DFT results

Task: estimate the r2SCAN molecular dynamics result for the recoil ejection of F from the surface of (100) surface of aluminum, initially bare, with 25.1 fluorine atoms added per square nanometer (1.27 nm² slab at 0 K, outermost F with 2 bonds to substrate Al, launched at 9.64 eV along the outward normal, single run) (remark: the fragment may still share charge with the slab where its flight was stopped).
Answer: greatest force pulling the F back 4.46 eV/Å, rise of the F at the greatest force 0.71 Å, angle of its flight from the normal (as the F comes clear) 0 degrees, kinetic energy of its lateral motion (as the F comes clear) 0.00 eV, kinetic energy of the slab (as the F comes clear) 0.83 eV and largest displacement in the slab (as the F comes clear) 0.44 Å

Task: estimate the r2SCAN molecular dynamics result for the recoil ejection of F from the surface of hydroxylated monoclinic HfO2(-111) (2.3 terminal and 2.3 bridging OH per nm²) with OH replaced by F at 3.1 per nm² (F atom 0.81 Å below the topmost atom, with 2 F-Hf bonds to the surface, 7.957 eV recoil along the outward surface normal, 1.31 nm² cell, 0 K, single trajectory).
Answer: greatest force pulling the F back 2.65 eV/Å, rise of the F at the greatest force 0.72 Å, angle of its flight from the normal (as the F comes clear) 2 degrees, kinetic energy of its lateral motion (as the F comes clear) 0.00 eV, kinetic energy of the slab (as the F comes clear) 0.35 eV and largest displacement in the slab (as the F comes clear) 0.39 Å